DFT results

crystal & space group & system & functional & unit-cell edge length a [angstrom] & unit cell dimension b [angstrom] & cell parameter along the c axis [angstrom] & ρ$_{calc}$ [g/cc] & average distance from each atom to its closest neighbor [angstrom] & shortest Li–neighbor distance in the first coordination shell [angstrom] \\
\hline
Li$_{2}$NiTiS$_{4}$ & P2/m, #10 & +1% uniaxial deformation along [001] & DFT-PBEsol & 5.934 & 3.358 & 6.136 & 3.386 & 2.365 & 2.490 \\